Calculated properties

compound, space group, theory, remark, highest Γ-point phonon frequency [1/cm]
ZnHg3STeSe2, "Amm2, no. 38", r²SCAN, without LO-TO splitting, 226
RuMn7, "Im-3m, no. 229", MACE-MPA-0 (machine-learned potential), without LO-TO splitting, 191
CoZr5, "Cmmm, no. 65", PET-OMat-S (machine-learned potential), without LO-TO splitting, 198
Al4B2As5Sb, P3m1, SevenNet-0 (machine-learned potential), without LO-TO splitting, 569
ZnLiPtPd, "I4/mmm, no. 139", HSE, without LO-TO splitting, 442
Zn7CdS7Se, "P3m1, no. 156", PET-MAD-S 1.6 (machine-learned potential), without LO-TO splitting, 343
Ba2Pt4CuGe3, P-4m2, PET-MAD-S 1.6 (machine-learned potential), without LO-TO splitting, 185
HgCu2Sc3, "P4/mmm, no. 123", SG4, without LO-TO splitting, 235